Calculated properties

low-density a-InGaZnO<sub>4</sub> model with ρ = 4.75 g·cm⁻³, In atom (bonded to 4 O at 2.05 to 2.07 Å), quenched, defect-free, sample ID 2 by LAK on r²SCAN geometries (remark: such values missed their lab check, which had only other elements; a learned potential made the glass) → ¹¹⁵In C_Q 122 MHz